First-principles data

ordered Zr0.4Ti0.6N (I4/mmm), -0.75% isotropic strain within the (001) plane by PBEsol => a 3.068 Å, c 21.90 Å, volumetric mass density 6.380 g/cm3, average nearest-neighbor distance ⟨dNN⟩ 2.121 Å, shortest bond length from Zr to its first coordination sphere 2.170 Å, longest center-to-vertex distance in the Zr coordination polyhedron 2.229 Å
beta-quartz GeO2 (P6222), at 8 GPa by PBEsol (remark: doubtful) => a 5.115 Å, c 5.973 Å, average nearest-neighbor distance ⟨dNN⟩ 1.715 Å, shortest bond length from O to its first coordination sphere 1.715 Å, longest center-to-vertex distance in the O coordination polyhedron 1.715 Å